Computed values

formula  symmetry  case  theory  remark  peak photon energy emitted if hole capture by the 0 charge state is radiative [eV]
tetragonal BaTiO3  P4mm  interstitial H  DD-RSH-CAM  By its imaginary polar vibration the perfect crystal would distort at 0 K, and these numbers are for the undistorted form  2.79